First-principles data

- tetragonal KIn2CP (P4mm, no. 99), biaxially strained by -1.5% in the (110) plane: r2SCAN lattice parameter a 4.283 Å, lattice parameter c 6.800 Å, mass density 4.151 g cm⁻³, average nearest-neighbour interatomic distance 2.483 Å, minimum first-shell coordination distance d_min of P 2.697 Å, maximum first-shell P–neighbour separation r_max 2.697 Å